Bi (Fm-3m, no. 225)
functional: PET-OMat-S (machine-learned potential)
incompressibility: 48 GPa
experimental value: Bi (R-3m): bulk modulus 31.5 GPa (298 K, isothermal)

In4Ga2Sb3As3 (Cm, no. 8)
functional: PET-MAD-S 1.6 (machine-learned potential)
incompressibility: 50 GPa